DFT (LDA) gives monoclinic Ta$_2$WVC$_2$ in Pm, #6 (remark: doubtful: it includes the strain energy of another functional's geometry) an energy of formation of -0.46 eV/atom.

DFT (r2SCAN) predicts that MgMoO4 in I41/a has an energy of formation of -2.42 eV/atom. As measured, MgMoO4 (C2/m) has a formation enthalpy of -329.9 kcal/mol (298 K).

DFT (LDA) predicts that ZnHfN2 in R-3m has a bulk modulus of 236 GPa.

B1WC gives cubic BaMgIn$_2$ in Fm$\bar{3}$m, #225 a volume of 28.7 Å³/atom.